Simulation summary

compound & space group & case & theory & result \\
\hline
Ta2NbGaN & Cmc21 & - & r2SCAN & electronic DOS in a window of about ±0.4 eV centered on the Fermi energy 0.404 states/eV per atom; G$_H$ 106.2 GPa; Hill-averaged Young's modulus 277.1 GPa; energy relative to the composition-weighted average of Ta$_3$GaN and Nb$_3$GaN in their Cmcm forms -5.532 meV per atom; Poisson's ratio from the Hill-averaged bulk and shear moduli 0.305; aggregate compressional wave velocity V$_P$ 5.507 km s⁻¹ \\
NiAs-type scandium monotelluride & - & - & OFR2 & electronic DOS in a window of about ±0.4 eV centered on the Fermi energy 0.794 states/eV per atom \\
Ca3Pd8Au & R3m & - & SG4 & electronic DOS in a window of about ±0.4 eV centered on the Fermi energy 0.565 states/eV per atom \\
Hf$_4$SnC$_2$Bi & P$\bar{6}$m2 & neutral point defect Bi$_{Hf}$ (site 1 of 2), 32-atom cell & HSE06 & electronic DOS in a window of about ±0.4 eV centered on the Fermi energy 0.332 states/eV per atom \\
Cu & Fm-3m & Ta substituting for Cu, 1 in 27 & HSE06 & electronic DOS in a window of about ±0.4 eV centered on the Fermi energy 0.351 states/eV per atom \\
Y$_3$PdAg$_2$ & P4/mmm & - & vdW-DF-C09 & electronic DOS in a window of about ±0.4 eV centered on the Fermi energy 0.778 states/eV per atom \\
NbW$_3$S$_4$Te$_4$ & Pm & - & PBEsol & electronic DOS in a window of about ±0.4 eV centered on the Fermi energy 0.412 states/eV per atom \\
Mg$_2$AuIn & P4/mmm & point defect Ge$_{In}$, 1 in 8 & LDA & electronic DOS in a window of about ±0.4 eV centered on the Fermi energy 0.323 states/eV per atom \\